Computed values

Within harmonic transition-state theory on r2SCAN+rVV10//rev-vdW-DF2, the reaction Al(CH3)3* → Al(CH3)2* + CH3* on Al/Ni-terminated NiAl(110) precovered with 1.2 iPr-amd per nm² (1.64 nm² cell, iPr-amd: N,N'-diisopropylacetamidinate) (remark: the same calculation in rev-vdW-DF2 missed its lab check on clean surfaces' barriers; the saddle has no imaginary mode on a rigid slab; may be too fast, as any rise to the separated fragments isn't counted) is found to have a log10(k_1/s⁻¹), forward step, T = 200 °C of 13.0, a log10(k_1/s⁻¹), forward step, T = 300 °C of 13.0, a log10(k_1/s⁻¹), forward step, T = 400 °C of 13.0 and a log10 of the unblocked reaction probability per gas-surface encounter at 300 °C (no blocking by the layer) of -0.1.
Within RPBE-D3//r2SCAN+rVV10, H2O2/Si(100)-(2×1)-F (one F bonded to each dimer atom) (undissociated, 0.85 molecules/nm²) (remark: not checked against measurements; at best metastable, as a reacted form is lower in r2SCAN+rVV10) is found to have an adsorption energy, defined as E(adsorbate/surface) − E(surface) − E(free adsorbate) of -0.22 eV.
Within DFT (r2SCAN), vacant O site near the boundary between non-crystalline SiO2 and non-crystalline InGaZnO4 (model 2) (within a-SiO2, 4.4 Å beyond interface 2, first shell of 2 Si) (remark: one site in one model; the same calculation in HSE06 missed its lab check) is found to have a thermodynamic transition level ε(+2/0) relative to the valence band maximum of amorphous InGaZnO4 of 0.84 eV.
Within rev-vdW-DF2, the elementary step SiH3Cl* → SiH3* + Cl* on the Si-terminated (011) surface of IrSi (axes b < a < c) (remark: this method missed its lab check; no saddle, as the path falls straight to the products; further bonds break past the saddle; the top lies below the separated reactants or products) is found to have a barrier along the proposed path, relative to the adsorbed reactant of -0.03 eV and a highest energy on the proposed pathway, relative to the vapor-phase reactant of -0.42 eV.
wurtzite GaN alloyed with Y at 8.33% of the cation sites (Ga44Y4N48 SQS (one configuration), (0001) film strained biaxially by 0%, homogeneous +P to -P or reverse switching through the layered hexagonal structure) was studied in DFT (LDA) (remark: the same calculation in r2SCAN+rVV10 missed its lab check; real films switch at far lower fields), where its theoretical intrinsic coercivity from the steepest slope of the polarization-reversal path, forward equals 41.6 MV/cm and its intrinsic E_c from the steepest slope of the path (backward) equals 41.7 MV/cm.
An O atom (bonded to 1 Ga and 2 Zn; to 2 Ga and 2 Zn without the defect; 3.20 Å from the defect) at interstitial H (charge -1; as H on metal; nearest metals Zn at 1.6 Å, Ga at 2.4 Å, Ga at 2.6 Å, Zn at 3.3 Å and Zn at 3.4 Å) in amorphous InGaZnO4 quenched at 270 K/ps was studied in DFT (r2SCAN) (remark: such values missed their lab check; a learned potential made the glass; usually not the lowest form at this charge; includes a lasting rearrangement of the glass), where its ¹⁷O C_Q equals -5.12 MHz and its electric-field-gradient (EFG) asymmetry η equals 0.86.
Within RPBE on r2SCAN+rVV10 geometries, isolated K atom on substrate-free 1T-PtSe2 single layer with a cross-layer Se vacancy pair on nearest-neighbour top and bottom sites (remark: not checked against measurements) is found to have an E_b for penetration through the sheet, from the landing site of 2.72 eV.
A Cd atom occupying a Co lattice site in B20 CoSi [#198] was studied in DFT-PBEsol (remark: not checked against measurements), where its ΔE_f at a hydrostatic volume change ΔV/V_0 = -1.5% equals 266 meV, its ΔE_f at a hydrostatic volume change ΔV/V_0 = +1.5% equals -258 meV, its strain-induced change in formation energy, (001) biaxial strain of -2% equals 445 meV, its strain-induced change in formation energy, (001) biaxial strain of +2% equals -404 meV, its change in defect formation energy at -1% strain under uniaxial stress along [100] equals 78 meV and its change in defect formation energy at +1% strain under uniaxial stress along [100] equals -75 meV.